Computed values

third transition state in the aqueous cleavage of the Si-N bond of Si(OH)2F-NHSiH3 (a cluster model of silicon nitride) by acid hydrolysis with H3O⁺, 3 further explicit waters, etchant at 1 mol/L, associative path; at this point: Si-N breaks; ωB97M-V/SMD//B3LYP-D4; Si-N Wiberg bond order (bond to the leaving group) 0.13; intrinsic atomic orbital charge on the central Si 1.98 e; intrinsic atomic orbital charge on the leaving N -1.00 e
first Si-N cleavage intermediate (silicon nitride cluster model Si(NH2)3-NHSiF3, etchant H3PO4, aqueous), 3 further explicit waters, etchant at 1 mol/L, associative path; at this point: adduct; ωB97M-V/SMD//B3LYP-D4; Si-N Wiberg bond order (bond to the leaving group) 0.69; intrinsic atomic orbital charge on the central Si 1.73 e; intrinsic atomic orbital charge on the leaving N -1.21 e; Si-O Wiberg bond order (new bond) 0.31
fourth transition state in the aqueous cleavage of the Si-N bond of Si(NH2)3-NHSi(CH3)3 (a cluster model of SiCN) by HF with H3O⁺, 3 further explicit waters, etchant at 1 mol/L, its parts already together, associative path; at this point: H transfer; ωB97M-V/SMD//B3LYP-D4; Si-N Wiberg bond order (bond to the leaving group) 0.58; intrinsic atomic orbital charge on the central Si 1.77 e; intrinsic atomic orbital charge on the leaving N -1.01 e
seventh transition state in the aqueous cleavage of the Si-N bond of Si(CH3)(NH2)2-NHSiH3 (a cluster model of SiCN) by HF, 3 further explicit waters, etchant at 1 mol/L, associative path; at this point: Si-N breaks; ωB97M-V/SMD//B3LYP-D4; Si-N Wiberg bond order (bond to the leaving group) 0.22; intrinsic atomic orbital charge on the central Si 1.70 e; intrinsic atomic orbital charge on the leaving N -0.96 e
aqueous Si(OPO(OH)2)(OH)2-NHSiH3, before any attack on the bond shown by the dash; ωB97M-V/SMD//B3LYP-D4; Si-N Wiberg bond order (bond to the leaving group) 0.82; intrinsic atomic orbital charge on the central Si 1.92 e; intrinsic atomic orbital charge on the leaving N -1.21 e; HOMO energy -10.214 eV; LUMO energy (may be a diffuse state) 0.597 eV
second transition state in the aqueous cleavage of the Si-N bond of SiF3-NHSiH3 (a cluster model of silicon nitride) by acetic acid, 3 further explicit waters, etchant at 1 mol/L, associative path; at this point: H transfer; ωB97M-V/SMD//B3LYP-D4; Si-N Wiberg bond order (bond to the leaving group) 0.78; intrinsic atomic orbital charge on the central Si 1.97 e; intrinsic atomic orbital charge on the leaving N -1.20 e
the fourth transition state in the aqueous cleavage of the Si-N bond of Si(NHSiH3)2F-NHSiH3 (a cluster model of silicon nitride) by NH3, 3 further explicit waters, etchant at 1 mol/L, associative path; at this point: Si-N breaks; ωB97M-V/SMD//B3LYP-D4; Si-N Wiberg bond order (bond to the leaving group) 0.13; intrinsic atomic orbital charge on the central Si 1.77 e; intrinsic atomic orbital charge on the leaving N -0.98 e
third intermediate in the aqueous cleavage of the Si-N bond of Si(NH2)2F-NH2 (a cluster model of silicon nitride) by water (helped by H3PO4), 3 further explicit waters, etchant at 1 mol/L, associative path; at this point: adduct; ωB97M-V/SMD//B3LYP-D4; Si-N Wiberg bond order (bond to the leaving group) 0.45; intrinsic atomic orbital charge on the central Si 1.85 e; intrinsic atomic orbital charge on the leaving N -0.76 e; Si-O Wiberg bond order (new bond) 0.76
first TS of Si-N bond scission by the H2F3⁻ ion in aqueous solution (Si(NH2)3-N(SiH3)2 cluster model of silicon nitride), 3 further explicit waters, etchant at 1 mol/L, associative path; at this point: Si-F forms; ωB97M-V/SMD//B3LYP-D4; Si-N Wiberg bond order (bond to the leaving group) 0.76; intrinsic atomic orbital charge on the central Si 1.73 e; intrinsic atomic orbital charge on the leaving N -1.32 e; Si-F Wiberg bond order (forming bond) 0.13
first TS of Si-N bond scission by the HF2⁻ ion in aqueous solution (Si(NH2)2(OH)-NH2 cluster model of silicon nitride), 3 further explicit waters, etchant at 1 mol/L, associative path; at this point: Si-F forms; ωB97M-V/SMD//B3LYP-D4; Si-N Wiberg bond order (bond to the leaving group) 0.87; intrinsic atomic orbital charge on the central Si 1.81 e; intrinsic atomic orbital charge on the leaving N -1.04 e; Si-F Wiberg bond order (forming bond) 0.14
third transition state in the aqueous cleavage of the Si-N bond of Si(NHSiH3)(NH2)2-NH2 (a cluster model of silicon nitride) by acid hydrolysis with H3O⁺, 3 further explicit waters, etchant at 1 mol/L, associative path; at this point: 2 H transfers; ωB97M-V/SMD//B3LYP-D4; Si-N Wiberg bond order (bond to the leaving group) 0.39; intrinsic atomic orbital charge on the central Si 1.72 e; intrinsic atomic orbital charge on the leaving N -0.77 e
first TS of Si-N bond scission by the HF2⁻ ion in aqueous solution (Si(OH)F2-NHSiH3 cluster model of silicon nitride), 3 further explicit waters, etchant at 1 mol/L, associative path; at this point: Si-F forms; ωB97M-V/SMD//B3LYP-D4; Si-N Wiberg bond order (bond to the leaving group) 0.80; intrinsic atomic orbital charge on the central Si 1.96 e; intrinsic atomic orbital charge on the leaving N -1.21 e; Si-F Wiberg bond order (forming bond) 0.16